Calculations on orthorhombic lead magnesium zinc telluride (Pb2MgZnTe4) (space group Pmmm) with OFR2 yield a computed energy gap of 0.0 eV.
With r²SCAN, we obtain for orthorhombic Ta-Ti-Co compound TaTi3Co12 (space group Immm) (P = 3 GPa) (remark: doubtful) a maximum first-shell bond length around titanium of 2.588 angstrom and a volume change of -1.538 %.
Calculations on Pd3CoPtNi7 (space group Pmm2) (on the lattice of Fe3CoPtNi7) with GGA-PBEsol yield a D(E) averaged from about 0.4 eV below to about 0.4 eV above EF of 1.331 states/eV per atom, a spin polarisation in the vicinity of the Fermi level of -57.21 % and a maximum local spin moment of 1.803 μ_B.
With GGA-PBEsol, we obtain for orthorhombic VPSe (space group Immm) (ε_biax = +2.25% in the (001) plane) a D(E) averaged from about 0.2 eV below to about 0.2 eV above EF of 0.838 states/eV per atom, a spin polarisation in the vicinity of the Fermi level of 19.11 %, a maximum local spin moment of 0.345 μ_B, a strain energy per atom of 12.22 meV per atom and a mean in-plane stress σ∥ (positive = tensile) of 5.569 GPa.
With BLYP+D3, we obtain for C6H12O2 (space group P-1) (remark: doubtful) an electron band mass of 5.32 m₀.
Calculations on orthorhombic BeCd4Se3Te2 (space group Imm2) with r²SCAN yield a V/N of 29 Å³/atom.
With WC, we obtain for rhombohedral calcium lanthanum manganese oxide (CaLa2MnO6) (space group R-3) a maximum local spin moment of 2.692 μ_B.
With r²SCAN+D4, we obtain for triclinic C30H36Br2N2O4 (space group P-1) (P = 1 GPa) (remark: doubtful: the cell isn't fully relaxed) a computed energy gap of 1.7 eV.
Calculations on cubic Hg4P6N12S (space group I-43m) with PET-OMat-S (machine-learned potential) yield a formation enthalpy of -0.2 eV per atom.
With r²SCAN+D3(BJ), we obtain for trigonal SiF2O3S2 (space group P3_121) an electron band mass of 1.93 m₀.
With SevenNet-0 (machine-learned potential), we obtain for La2NP (space group P4/nmm) (remark: without LO-TO splitting) a highest-frequency Γ mode without LO–TO splitting of 463 1/cm.
Calculations on cubic lithium niobium oxide (Li3NbO4) (space group I-43m) with r²SCAN yield a VRH Poisson's ratio of 0.243, a speed of sound (longitudinal, polycrystalline) of 6.918 km s⁻¹, a shear sound speed (polycrystalline) of 4.028 km s⁻¹ and an elastic-constant Debye temperature TD of 633.8 K.